DFT results

Calculations on Au6Rb2SiGe [No. 160] with PET-OMat-S (machine-learned potential) yield a V/N of 25 Å³ per atom.
Calculations on NiAs-type barium oxide [No. 194] (+1.2% [1-100] uniaxial strain) with B3LYP yield a V/N of 21 Å³ per atom.